Relaxed structures from a DFT study of Re on Zr's site in HfZrO4 (P-1)

They can include metastable forms and reference structures, such as a clean host or a free molecule. Learned potentials proposed many of the starting structures, and made any amorphous part.

A periodic cell (Hf12O48ReZr11, charge +3), relaxed in r2SCAN with forces of up to 0.16 eV/Å left:
72
Lattice="-6.0065 5.1987 -5.2178 -6.0416 -5.2094 -5.2139 -3.3502 0.0228 10.493" pbc="T T T"
O -8.755 -0.8 -6.95
Re -10.261 0.249 -6.716
Hf -7.34 -2.448 -6.255
O -9.159 1.59 -6.108
O -10.845 -1.098 -5.482
O -6.288 -3.905 -5.051
O -11.317 1.245 -5.137
O -6.269 1.276 -5.126
O -8.124 3.422 -4.474
O -8.119 -1.715 -4.433
Hf -9.787 -2.846 -4.092
Hf -9.853 2.427 -4.057
Zr -6.931 -0.201 -3.7
Zr -12.081 -0.197 -3.639
O -8.661 0.9 -3.436
O -10.481 -1.351 -2.761
O -5.374 -1.395 -2.702
O -5.238 3.934 -2.695
O -10.977 1.381 -2.478
O -5.81 1.384 -2.506
O -5.719 -3.946 -2.34
O -12.763 -0.876 -1.751
O -7.659 -0.864 -1.785
O -2.528 -0.937 -1.798
O -7.634 4.287 -1.839
Zr -9.379 0.227 -1.513
Zr -4.231 0.218 -1.511
Zr -14.478 0.23 -1.437
Hf -6.475 2.798 -1.096
Hf -6.512 -2.339 -1.023
O -8.174 1.751 -0.795
O -3.037 1.756 -0.807
O -8.167 -3.486 -0.739
O -10.028 -1.27 -0.092
O -4.906 -1.273 -0.08
O -10.486 1.282 0.146
O -5.338 1.339 0.134
O -7.229 -1.723 0.845
O -7.134 3.476 0.793
O -12.342 -1.717 0.878
Hf -8.961 -2.805 1.141
Hf -8.902 2.407 1.103
Zr -0.928 -0.277 1.499
Zr -11.137 -0.192 1.506
Zr -6.032 -0.184 1.557
O -7.77 0.895 1.843
O -2.576 0.911 1.831
O -7.762 -4.291 1.869
O -12.977 0.816 1.961
O -4.438 -1.336 2.534
O -9.721 -1.339 2.574
O -9.526 3.843 2.556
O -10.065 -3.859 2.814
O -10.117 1.352 2.764
O -4.903 1.351 2.769
O -6.769 -0.881 3.46
Zr -8.477 0.242 3.757
Zr -3.338 0.228 3.757
Hf -5.582 -2.367 4.182
Hf -10.62 2.847 4.153
Hf -5.553 2.814 4.166
O -7.271 -3.491 4.532
O -7.28 1.754 4.475
O -9.123 -1.27 5.166
O -4.004 -1.266 5.154
O -9.129 3.935 5.168
O -4.464 1.298 5.392
O -6.314 -1.755 6.098
Hf -8.045 -2.743 6.351
Hf -7.996 2.4 6.354
Zr -5.121 -0.207 6.794
O -6.86 0.874 7.073

A periodic cell (Hf12O48ReZr11, charge +1, atomic moments summing to 1.9 μB), relaxed in r2SCAN with forces of up to 0.17 eV/Å left:
72
Lattice="-6.0065 5.1987 -5.2178 -6.0416 -5.2094 -5.2139 -3.3502 0.0228 10.493" pbc="T T T"
O -8.646 -0.846 -6.959
Re -10.28 0.222 -6.757
Hf -7.382 -2.397 -6.285
Hf -7.354 2.793 -6.317
O -9.096 1.673 -6.031
O -10.87 -1.22 -5.355
O -11.338 1.214 -5.183
O -6.286 -3.912 -5.083
O -6.25 1.278 -5.106
O -8.106 -1.74 -4.401
O -8.111 3.441 -4.428
Hf -9.824 -2.814 -4.107
Hf -9.819 2.38 -4.121
Zr -12.048 -0.223 -3.665
Zr -6.924 -0.209 -3.697
O -8.644 0.888 -3.401
O -10.468 -1.356 -2.703
O -5.354 -1.361 -2.718
O -5.248 3.919 -2.678
O -10.968 1.365 -2.489
O -5.815 1.397 -2.493
O -5.803 -3.885 -2.446
O -12.777 -0.886 -1.759
O -7.644 -0.867 -1.771
O -2.521 -0.893 -1.793
O -7.628 4.312 -1.803
Zr -14.5 0.225 -1.458
Zr -9.365 0.236 -1.49
Zr -4.238 0.228 -1.51
Hf -6.485 -2.373 -1.067
Hf -6.442 2.837 -1.069
O -8.19 -3.467 -0.764
O -3.04 1.736 -0.792
O -8.169 1.753 -0.774
O -10.026 -1.267 -0.073
O -4.909 -1.284 -0.101
O -5.357 1.302 0.137
O -10.5 1.284 0.159
O -7.213 -1.748 0.836
O -7.175 3.469 0.823
O -12.357 -1.699 0.862
Hf -8.948 -2.811 1.132
Hf -8.914 2.398 1.12
Zr -6.022 -0.214 1.547
Zr -0.91 -0.229 1.517
Zr -11.149 -0.198 1.565
O -7.76 -4.308 1.845
O -7.757 0.885 1.837
O -2.61 0.894 1.812
O -12.917 0.896 1.972
O -4.441 -1.35 2.517
O -9.556 3.848 2.547
O -9.653 -1.339 2.557
O -10.071 -3.836 2.793
O -10.072 1.361 2.771
O -4.924 1.362 2.76
O -6.765 -0.887 3.459
Zr -3.346 0.228 3.732
Zr -8.471 0.244 3.758
Hf -5.58 -2.377 4.171
Hf -5.552 2.83 4.172
O -7.276 -3.493 4.517
O -7.272 1.751 4.48
O -4.01 -1.271 5.142
O -9.137 -1.265 5.157
O -9.137 3.939 5.171
O -4.469 1.294 5.382
O -6.333 -1.729 6.075
Hf -8.061 -2.771 6.361
Hf -8.019 2.417 6.36
Zr -5.134 -0.208 6.788
O -6.861 0.901 7.071

A periodic cell (Hf12O48ReZr11, charge -1), relaxed in r2SCAN with forces of up to 0.12 eV/Å left:
72
Lattice="-6.0065 5.1987 -5.2178 -6.0416 -5.2094 -5.2139 -3.3502 0.0228 10.493" pbc="T T T"
O -8.585 -0.857 -6.965
Re -10.349 0.23 -6.761
Hf -7.398 -2.363 -6.294
Hf -7.394 2.796 -6.284
O -9.068 1.748 -6.001
O -10.888 -1.299 -5.26
O -6.281 -3.922 -5.119
O -11.414 1.269 -5.112
O -6.246 1.277 -5.085
O -8.093 -1.761 -4.372
O -8.102 3.457 -4.396
Hf -9.841 -2.802 -4.101
Hf -9.798 2.353 -4.146
Zr -12.027 -0.215 -3.672
Zr -6.919 -0.223 -3.679
O -8.633 0.873 -3.374
O -10.457 -1.353 -2.662
O -5.326 -1.354 -2.709
O -5.297 3.838 -2.691
O -5.949 -3.839 -2.529
O -10.949 1.349 -2.457
O -5.819 1.366 -2.467
O -12.784 -0.882 -1.761
O -7.627 -0.875 -1.753
O -2.501 -0.85 -1.787
O -7.648 4.317 -1.791
Zr -14.515 0.232 -1.464
Zr -9.346 0.236 -1.457
Zr -4.241 0.231 -1.491
Hf -6.445 -2.415 -1.067
Hf -6.412 2.878 -1.054
O -8.208 -3.454 -0.771
O -3.054 1.747 -0.792
O -8.158 1.755 -0.758
O -10.038 -1.257 -0.051
O -4.903 -1.275 -0.096
O -5.369 1.283 0.149
O -10.5 1.297 0.177
O -7.227 -1.729 0.841
O -7.212 3.51 0.826
O -12.369 -1.699 0.861
Hf -8.947 -2.8 1.128
Hf -8.916 2.407 1.124
Zr -6.026 -0.225 1.543
Zr -0.875 -0.205 1.54
Zr -11.189 -0.187 1.619
O -7.764 -4.296 1.847
O -7.752 0.9 1.848
O -2.651 0.859 1.799
O -12.928 0.916 1.933
O -4.46 -1.357 2.516
O -9.559 3.872 2.531
O -9.612 -1.324 2.555
O -10.082 -3.816 2.777
O -10.059 1.381 2.787
O -4.943 1.37 2.767
O -6.768 -0.881 3.466
Zr -3.346 0.234 3.719
Zr -8.479 0.251 3.766
Hf -5.58 -2.378 4.174
Hf -5.559 2.846 4.186
O -7.281 -3.482 4.5
O -7.273 1.75 4.478
O -4.017 -1.263 5.135
O -9.138 -1.254 5.167
O -9.122 3.948 5.173
O -4.478 1.301 5.381
O -6.336 -1.716 6.074
Hf -8.07 -2.797 6.372
Hf -8.04 2.418 6.373
Zr -5.141 -0.2 6.785
O -6.867 0.904 7.076

A periodic cell (Hf12O48ReZr11, charge -1, atomic moments summing to 1.9 μB), relaxed in r2SCAN with forces of up to 0.16 eV/Å left:
72
Lattice="-6.0065 5.1987 -5.2178 -6.0416 -5.2094 -5.2139 -3.3502 0.0228 10.493" pbc="T T T"
Re -10.121 0.098 -7.042
O -8.383 -0.905 -6.87
Hf -7.309 -2.451 -6.279
Hf -7.407 2.764 -6.319
O -9.136 1.647 -6.07
O -10.899 -1.196 -5.359
O -6.263 -3.953 -5.093
O -6.269 1.249 -5.111
O -11.539 1.436 -4.905
O -8.12 3.422 -4.442
O -8.059 -1.817 -4.34
Hf -9.83 -2.79 -4.127
Hf -9.853 2.333 -4.135
Zr -12.03 -0.181 -3.707
Zr -6.953 -0.231 -3.68
O -8.665 0.853 -3.398
O -5.253 3.846 -2.759
O -10.465 -1.358 -2.706
O -5.342 -1.352 -2.709
O -5.83 -3.892 -2.477
O -5.826 1.379 -2.49
O -10.935 1.326 -2.407
O -12.778 -0.884 -1.765
O -7.63 -0.878 -1.757
O -2.529 -0.895 -1.812
O -7.627 4.303 -1.824
Zr -14.491 0.205 -1.479
Zr -4.241 0.237 -1.509
Zr -9.357 0.215 -1.442
Hf -6.435 -2.435 -1.057
Hf -6.423 2.862 -1.051
O -8.202 -3.47 -0.801
O -8.147 1.742 -0.77
O -3.035 1.744 -0.809
O -10.058 -1.293 -0.07
O -4.896 -1.245 -0.108
O -5.359 1.313 0.129
O -10.474 1.282 0.178
O -7.263 -1.688 0.809
O -7.193 3.491 0.813
O -12.382 -1.743 0.854
Hf -8.941 -2.805 1.111
Hf -8.92 2.381 1.113
Zr -6.026 -0.225 1.528
Zr -0.913 -0.236 1.503
Zr -11.243 -0.242 1.661
O -7.804 -4.339 1.824
O -2.645 0.85 1.773
O -7.738 0.905 1.84
O -12.824 1.059 1.769
O -4.452 -1.378 2.501
O -9.578 3.832 2.525
O -9.505 -1.379 2.553
O -4.921 1.363 2.748
O -10.093 -3.865 2.773
O -10.061 1.342 2.785
O -6.733 -0.868 3.443
Zr -8.481 0.213 3.738
Zr -3.349 0.225 3.712
Hf -5.58 -2.394 4.173
Hf -5.561 2.828 4.161
O -7.327 -3.436 4.433
O -7.28 1.735 4.452
O -4.002 -1.268 5.124
O -9.155 3.919 5.139
O -9.126 -1.263 5.172
O -4.48 1.283 5.36
O -6.351 -1.681 6.033
Hf -8.05 2.368 6.325
Hf -8.09 -2.741 6.356
Zr -5.133 -0.214 6.766
O -6.872 0.886 7.06

A periodic cell (Hf12O48ReZr11, charge -3), relaxed in r2SCAN with forces of up to 0.51 eV/Å left:
72
Lattice="-6.0065 5.1987 -5.2178 -6.0416 -5.2094 -5.2139 -3.3502 0.0228 10.493" pbc="T T T"
Re -10.038 0.435 -7.336
O -8.412 -0.751 -6.833
Hf -7.353 -2.359 -6.3
Hf -7.387 2.792 -6.286
O -9.087 1.728 -6
O -6.339 -3.916 -5.17
O -10.96 -1.332 -5.193
O -6.235 1.259 -5.078
O -11.48 1.367 -4.948
O -8.082 3.425 -4.385
O -8.069 -1.791 -4.336
Hf -9.838 -2.776 -4.118
Hf -9.809 2.33 -4.122
Zr -12.022 -0.204 -3.679
Zr -6.905 -0.24 -3.661
O -8.629 0.847 -3.367
O -10.437 -1.345 -2.658
O -5.306 -1.332 -2.676
O -5.227 3.857 -2.715
O -5.959 -3.816 -2.57
O -5.802 1.393 -2.466
O -10.917 1.335 -2.41
O -2.482 -0.837 -1.76
O -7.589 4.324 -1.789
O -7.589 -0.877 -1.723
O -12.731 -0.832 -1.691
Zr -4.233 0.221 -1.494
Zr -9.335 0.205 -1.421
Zr -14.466 0.262 -1.417
Hf -6.389 -2.444 -1.045
Hf -6.386 2.883 -1.027
O -8.17 -3.463 -0.778
O -3.077 1.809 -0.846
O -8.139 1.746 -0.749
O -9.974 -1.314 -0.1
O -4.867 -1.27 -0.079
O -5.36 1.253 0.145
O -10.499 1.301 0.177
O -12.243 -1.89 0.95
O -7.216 -1.719 0.872
O -7.241 3.501 0.851
Hf -8.951 -2.781 1.143
O -13.335 0.52 1.081
Hf -8.926 2.39 1.13
Zr -0.821 -0.208 1.515
Zr -6.012 -0.22 1.558
Zr -11.392 -0.121 1.712
O -7.807 -4.351 1.83
O -2.643 0.826 1.768
O -7.733 0.894 1.843
O -4.439 -1.377 2.523
O -9.556 3.872 2.545
O -9.526 -1.34 2.573
O -10.105 -3.825 2.753
O -10.023 1.395 2.794
O -4.904 1.386 2.76
O -6.676 -0.769 3.525
Zr -3.303 0.24 3.71
Zr -8.487 0.233 3.757
Hf -5.557 -2.383 4.166
Hf -5.527 2.837 4.206
O -7.375 -3.255 4.273
O -7.289 1.793 4.447
O -3.982 -1.254 5.134
O -9.115 -1.25 5.209
O -9.136 3.915 5.153
O -4.451 1.269 5.359
O -6.255 -1.819 6.125
Hf -8.034 -2.803 6.349
Hf -8.009 2.404 6.367
Zr -5.104 -0.203 6.786
O -6.895 0.81 7.031

A periodic cell (Hf12O48ReZr11, charge -2, atomic moments summing to 1 μB), relaxed in r2SCAN with forces of up to 0.22 eV/Å left:
72
Lattice="-6.0065 5.1987 -5.2178 -6.0416 -5.2094 -5.2139 -3.3502 0.0228 10.493" pbc="T T T"
Re -10.093 0.146 -7.096
O -8.417 -0.937 -6.751
Hf -7.305 -2.444 -6.259
Hf -7.396 2.8 -6.285
O -9.11 1.717 -6.058
O -10.897 -1.202 -5.329
O -6.284 -3.941 -5.103
O -6.263 1.269 -5.085
O -11.524 1.436 -4.912
O -8.106 3.443 -4.405
O -8.036 -1.834 -4.282
Hf -9.828 -2.78 -4.108
Hf -9.84 2.347 -4.134
Zr -12.031 -0.173 -3.701
Zr -6.959 -0.212 -3.653
O -8.672 0.858 -3.384
O -5.275 3.824 -2.759
O -10.467 -1.341 -2.695
O -5.342 -1.334 -2.681
O -5.886 -3.849 -2.488
O -5.825 1.38 -2.463
O -10.944 1.337 -2.4
O -2.512 -0.86 -1.784
O -7.62 4.327 -1.788
O -12.765 -0.847 -1.735
O -7.623 -0.85 -1.722
Zr -14.488 0.232 -1.47
Zr -4.242 0.245 -1.485
Zr -9.375 0.22 -1.408
Hf -6.439 -2.423 -1.039
Hf -6.411 2.883 -1.036
O -8.202 -3.456 -0.785
O -3.04 1.742 -0.784
O -8.153 1.759 -0.759
O -10.016 -1.313 -0.092
O -4.896 -1.233 -0.086
O -10.494 1.299 0.189
O -5.366 1.316 0.152
O -7.255 -1.689 0.849
O -7.199 3.493 0.836
O -12.342 -1.788 0.889
Hf -8.964 -2.775 1.127
Hf -8.937 2.382 1.118
Zr -0.875 -0.211 1.536
Zr -6.028 -0.212 1.554
O -13.029 0.945 1.578
O -7.814 -4.336 1.818
Zr -11.373 -0.204 1.832
O -2.655 0.845 1.792
O -7.754 0.906 1.849
O -4.455 -1.371 2.519
O -9.57 3.847 2.536
O -9.515 -1.371 2.589
O -10.104 -3.854 2.771
O -10.08 1.369 2.812
O -4.922 1.384 2.765
O -6.718 -0.821 3.486
Zr -3.346 0.239 3.725
Zr -8.49 0.232 3.75
Hf -5.584 -2.395 4.189
Hf -5.553 2.853 4.188
O -7.371 -3.355 4.377
O -7.291 1.765 4.451
O -4.006 -1.256 5.141
O -9.13 -1.23 5.195
O -9.137 3.945 5.154
O -4.485 1.282 5.37
O -6.339 -1.713 6.08
Hf -8.038 2.382 6.347
Hf -8.129 -2.705 6.355
Zr -5.132 -0.208 6.781
O -6.886 0.867 7.065

A periodic cell (Hf12O48ReZr11, atomic moments summing to 2.9 μB), relaxed in r2SCAN with forces of up to 0.15 eV/Å left:
72
Lattice="-6.0065 5.1987 -5.2178 -6.0416 -5.2094 -5.2139 -3.3502 0.0228 10.493" pbc="T T T"
O -8.502 -0.901 -6.999
Re -10.185 0.116 -6.919
Hf -7.344 -2.418 -6.288
Hf -7.4 2.766 -6.309
O -9.144 1.645 -6.038
O -10.898 -1.171 -5.352
O -6.272 -3.932 -5.076
O -6.252 1.261 -5.106
O -11.52 1.417 -4.919
O -8.095 -1.752 -4.399
O -8.123 3.435 -4.437
Hf -9.829 -2.79 -4.114
Hf -9.851 2.353 -4.11
Zr -12.035 -0.175 -3.672
Zr -6.92 -0.228 -3.684
O -8.639 0.875 -3.395
O -10.464 -1.351 -2.702
O -5.333 -1.372 -2.711
O -5.248 3.865 -2.721
O -5.814 1.386 -2.488
O -5.8 -3.904 -2.436
O -10.928 1.346 -2.408
O -7.623 -0.882 -1.77
O -2.524 -0.895 -1.796
O -7.629 4.308 -1.814
O -12.778 -0.88 -1.75
Zr -14.502 0.211 -1.453
Zr -9.329 0.23 -1.474
Zr -4.239 0.235 -1.507
Hf -6.43 2.854 -1.056
Hf -6.44 -2.413 -1.04
O -8.189 -3.472 -0.773
O -3.041 1.75 -0.8
O -8.145 1.754 -0.761
O -10.025 -1.276 -0.081
O -4.9 -1.241 -0.096
O -5.358 1.325 0.139
O -10.467 1.286 0.176
O -7.261 -1.685 0.824
O -7.18 3.496 0.823
O -12.349 -1.716 0.852
Hf -8.93 -2.821 1.123
Hf -8.901 2.409 1.13
Zr -11.099 -0.227 1.545
Zr -6.024 -0.213 1.541
Zr -0.917 -0.235 1.511
O -2.624 0.888 1.795
O -7.79 -4.32 1.858
O -12.85 0.899 1.854
O -7.743 0.907 1.851
O -9.571 -1.359 2.544
O -4.451 -1.358 2.518
O -9.565 3.842 2.547
O -10.086 -3.85 2.792
O -10.065 1.346 2.779
O -4.921 1.367 2.755
O -6.75 -0.879 3.462
Zr -3.349 0.232 3.724
Zr -8.473 0.233 3.758
Hf -5.576 -2.381 4.179
Hf -5.555 2.834 4.16
O -7.293 -3.47 4.489
O -7.269 1.745 4.466
O -4.002 -1.267 5.139
O -9.12 -1.276 5.168
O -9.15 3.92 5.161
O -4.47 1.291 5.374
O -6.324 -1.731 6.076
Hf -8.021 2.396 6.343
Hf -8.051 -2.784 6.372
Zr -5.128 -0.21 6.787
O -6.861 0.889 7.061

A periodic cell (Hf12O48ReZr11, charge +2, atomic moments summing to 1 μB), relaxed in r2SCAN with forces of up to 0.24 eV/Å left:
72
Lattice="-6.0065 5.1987 -5.2178 -6.0416 -5.2094 -5.2139 -3.3502 0.0228 10.493" pbc="T T T"
O -8.718 -0.869 -6.959
Re -10.241 0.253 -6.734
Hf -7.368 -2.428 -6.273
O -9.142 1.623 -6.056
O -10.829 -1.187 -5.422
O -11.322 1.228 -5.158
O -6.282 -3.914 -5.067
O -6.261 1.275 -5.115
O -8.116 3.43 -4.459
O -8.107 -1.732 -4.419
Hf -9.805 -2.829 -4.104
Hf -9.837 2.407 -4.074
Zr -12.05 -0.219 -3.662
Zr -6.922 -0.212 -3.696
O -8.646 0.897 -3.422
O -10.469 -1.356 -2.729
O -5.363 -1.386 -2.712
O -5.263 3.915 -2.699
O -10.965 1.373 -2.481
O -5.806 1.38 -2.497
O -5.743 -3.919 -2.397
O -12.767 -0.886 -1.76
O -7.65 -0.873 -1.78
O -2.532 -0.947 -1.807
O -7.638 4.294 -1.818
Zr -14.481 0.23 -1.453
Zr -9.363 0.233 -1.5
Zr -4.232 0.215 -1.51
Hf -6.437 2.83 -1.089
Hf -6.497 -2.364 -1.045
O -8.16 1.75 -0.784
O -3.018 1.703 -0.783
O -8.175 -3.48 -0.747
O -10.023 -1.272 -0.083
O -4.904 -1.286 -0.089
O -5.344 1.313 0.134
O -10.487 1.28 0.155
O -7.22 -1.736 0.837
O -7.147 3.469 0.806
O -12.349 -1.707 0.866
Hf -8.949 -2.816 1.136
Hf -8.9 2.398 1.108
Zr -0.917 -0.256 1.513
Zr -11.136 -0.203 1.535
Zr -6.024 -0.201 1.552
O -7.758 0.887 1.841
O -2.585 0.91 1.833
O -7.75 -4.301 1.854
O -12.937 0.855 1.97
O -4.44 -1.342 2.527
O -9.537 3.844 2.549
O -9.686 -1.344 2.566
O -10.062 -3.852 2.8
O -10.088 1.354 2.769
O -4.915 1.356 2.763
O -6.768 -0.891 3.458
Zr -3.34 0.229 3.742
Zr -8.469 0.241 3.757
Hf -5.578 -2.373 4.178
Hf -10.642 2.835 4.158
Hf -5.551 2.822 4.167
O -7.265 -3.497 4.526
O -7.274 1.749 4.481
O -4.004 -1.273 5.149
O -9.128 -1.272 5.158
O -9.13 3.933 5.159
O -4.464 1.293 5.387
O -6.325 -1.741 6.08
Hf -8.056 -2.762 6.352
Hf -8.008 2.407 6.363
Zr -5.126 -0.214 6.79
O -6.852 0.89 7.077

A periodic cell (Hf12O48ReZr11, charge -5), relaxed in r2SCAN with forces of up to 0.51 eV/Å left:
72
Lattice="-6.0065 5.1987 -5.2178 -6.0416 -5.2094 -5.2139 -3.3502 0.0228 10.493" pbc="T T T"
O -8.241 -0.742 -6.732
Hf -7.324 2.879 -6.333
O -9.121 2.029 -6.244
Re -9.793 0.185 -5.636
O -11.03 -1.463 -5.295
O -6.224 -4.016 -5.202
O -6.321 1.297 -5.134
O -11.51 1.367 -5.098
O -8.068 3.548 -4.498
O -7.848 -2.161 -4.301
Hf -9.773 -2.764 -4.179
Hf -9.748 2.373 -4.219
Hf -4.761 -2.824 -4.064
Zr -7.602 -0.123 -4.086
Hf -4.746 2.327 -4.088
Zr -11.92 -0.21 -3.738
O -8.425 1.424 -2.968
O -5.475 3.733 -2.778
O -6.074 -3.757 -2.638
O -10.437 -1.438 -2.624
O -5.141 -1.432 -2.598
O -10.96 1.283 -2.386
O -5.725 1.324 -2.431
O -7.731 -0.898 -1.97
O -2.4 -0.729 -1.793
O -7.695 4.277 -1.777
O -12.735 -0.886 -1.731
Zr -14.436 0.218 -1.505
Zr -4.267 0.191 -1.52
Zr -9.362 0.246 -1.445
Hf -6.45 -2.361 -1.195
Hf -6.484 2.773 -1.108
O -3.059 1.833 -0.911
O -8.237 -3.44 -0.834
O -8.082 1.581 -0.55
O -4.928 -1.242 -0.068
O -10.086 -1.265 -0.035
O -5.337 1.236 0.154
O -10.494 1.289 0.2
O -7.284 -1.64 0.737
O -7.248 3.5 0.838
O -12.354 -1.809 0.973
Hf -8.918 -2.799 1.085
Hf -8.889 2.367 1.163
Zr -6.004 -0.225 1.55
Zr -0.832 -0.209 1.548
Zr -11.289 -0.168 1.669
O -12.931 0.85 1.686
O -7.725 -4.276 1.808
O -2.747 0.755 1.759
O -7.723 0.894 1.934
O -9.532 -1.382 2.534
O -4.512 -1.397 2.548
O -9.529 3.873 2.524
O -10.042 -3.856 2.715
O -4.995 1.332 2.799
O -10.043 1.388 2.772
O -6.769 -0.891 3.487
Zr -3.361 0.22 3.688
Zr -8.509 0.199 3.787
Hf -10.615 -2.466 4.175
Hf -5.584 -2.405 4.184
Hf -5.566 2.81 4.205
O -7.315 -3.42 4.41
O -7.302 1.731 4.488
O -4.003 -1.281 5.131
O -9.039 3.928 5.13
O -9.094 -1.294 5.153
O -4.47 1.28 5.365
O -6.303 -1.764 6.101
Zr -5.14 -0.213 6.757
O -6.865 0.836 7.007

A periodic cell (Hf12O48ReZr11, charge -4, atomic moments summing to 1 μB), relaxed in r2SCAN with forces of up to 0.51 eV/Å left:
72
Lattice="-6.0065 5.1987 -5.2178 -6.0416 -5.2094 -5.2139 -3.3502 0.0228 10.493" pbc="T T T"
O -8.399 -0.787 -6.835
Hf -7.336 -2.427 -6.302
Hf -7.31 2.878 -6.319
O -9.069 1.967 -6.237
Re -9.874 0.198 -5.712
O -10.971 -1.508 -5.283
O -6.258 -3.97 -5.193
O -6.266 1.298 -5.105
O -11.55 1.37 -5.108
O -8.046 3.51 -4.47
O -8.014 -1.959 -4.306
Hf -9.732 2.299 -4.244
Hf -9.822 -2.869 -4.097
Hf -4.758 -2.833 -4.107
Zr -11.906 -0.21 -3.743
Zr -7.136 -0.171 -3.743
Zr -6.816 4.981 -3.669
O -8.43 1.236 -3.053
O -5.459 3.706 -2.774
O -6.067 -3.738 -2.655
O -5.311 -1.337 -2.718
O -10.38 -1.404 -2.64
O -5.792 1.281 -2.459
O -10.947 1.299 -2.397
O -7.689 -0.887 -1.817
O -2.444 -0.782 -1.806
O -7.668 4.29 -1.766
O -12.717 -0.862 -1.742
Zr -14.444 0.247 -1.513
Zr -4.259 0.191 -1.511
Zr -9.385 0.249 -1.421
Hf -6.453 -2.411 -1.162
Hf -6.468 2.792 -1.095
O -8.249 -3.441 -0.827
O -3.057 1.758 -0.834
O -8.114 1.648 -0.61
O -4.904 -1.284 -0.115
O -10.071 -1.258 -0.029
O -5.36 1.204 0.149
O -10.494 1.304 0.197
O -7.265 -1.695 0.79
O -7.226 3.498 0.83
O -12.344 -1.791 0.922
Hf -8.941 -2.804 1.107
Hf -8.884 2.382 1.156
Zr -6.017 -0.269 1.538
O -12.936 0.871 1.636
Zr -11.297 -0.165 1.664
O -7.751 -4.296 1.801
O -2.703 0.747 1.771
O -7.728 0.88 1.89
O -4.498 -1.397 2.535
O -9.536 3.883 2.526
O -9.555 -1.366 2.552
O -10.076 -3.834 2.732
O -10.031 1.389 2.783
O -4.957 1.353 2.765
O -6.756 -0.869 3.485
Zr -3.352 0.202 3.707
Zr -8.496 0.217 3.769
Hf -5.577 -2.395 4.175
Hf -5.555 2.831 4.191
O -7.336 -3.38 4.388
O -7.284 1.751 4.455
O -4.004 -1.276 5.138
O -9.033 3.957 5.127
O -9.151 -1.259 5.157
O -4.483 1.28 5.359
O -6.331 -1.727 6.081
Hf -8.06 2.38 6.381
Zr -5.142 -0.209 6.762
O -6.864 0.873 7.04

A periodic cell (Hf12O48ReZr11, charge -1, atomic moments summing to 2 μB), relaxed in r2SCAN with forces of up to 0.16 eV/Å left:
72
Lattice="-6.0065 5.1987 -5.2178 -6.0416 -5.2094 -5.2139 -3.3502 0.0228 10.493" pbc="T T T"
O -8.476 -0.898 -6.993
Re -10.233 0.129 -6.913
Hf -7.358 -2.398 -6.288
Hf -7.415 2.766 -6.275
O -9.102 1.673 -5.999
O -10.91 -1.199 -5.309
O -6.271 -3.941 -5.097
O -6.246 1.255 -5.085
O -11.517 1.414 -4.912
O -8.093 -1.763 -4.383
O -8.114 3.443 -4.407
Hf -9.831 -2.799 -4.108
Hf -9.829 2.344 -4.115
Zr -12.029 -0.183 -3.67
Zr -6.923 -0.238 -3.669
O -8.639 0.864 -3.369
O -10.459 -1.36 -2.681
O -5.323 -1.365 -2.699
O -5.278 3.797 -2.716
O -5.919 -3.861 -2.494
O -5.822 1.349 -2.465
O -10.925 1.333 -2.392
O -7.626 -0.896 -1.759
O -2.513 -0.881 -1.787
O -7.629 4.311 -1.787
O -12.779 -0.88 -1.745
Zr -4.236 0.232 -1.488
Zr -14.51 0.212 -1.448
Zr -9.332 0.223 -1.449
Hf -6.429 -2.429 -1.04
Hf -6.418 2.858 -1.043
O -8.195 -3.473 -0.765
O -3.052 1.753 -0.796
O -8.146 1.745 -0.749
O -10.037 -1.275 -0.058
O -4.898 -1.244 -0.089
O -10.474 1.284 0.193
O -5.364 1.312 0.155
O -7.262 -1.683 0.831
O -7.195 3.497 0.836
O -12.359 -1.725 0.861
Hf -8.931 -2.821 1.126
Hf -8.906 2.404 1.139
Zr -6.026 -0.221 1.549
Zr -0.875 -0.223 1.544
Zr -11.131 -0.227 1.582
O -12.89 0.887 1.837
O -2.645 0.865 1.801
O -7.788 -4.319 1.862
O -7.743 0.905 1.861
O -9.55 -1.354 2.549
O -4.458 -1.366 2.524
O -9.563 3.853 2.545
O -10.089 -3.843 2.786
O -10.061 1.357 2.791
O -4.932 1.362 2.769
O -6.751 -0.879 3.473
Zr -3.345 0.229 3.725
Zr -8.479 0.234 3.767
Hf -5.578 -2.388 4.19
Hf -5.562 2.835 4.176
O -7.298 -3.464 4.483
O -7.271 1.739 4.47
O -4.005 -1.269 5.144
O -9.119 -1.275 5.181
O -9.136 3.926 5.172
O -4.474 1.287 5.379
O -6.327 -1.736 6.088
Hf -8.069 -2.795 6.382
Hf -8.033 2.388 6.36
Zr -5.132 -0.214 6.791
O -6.865 0.881 7.07
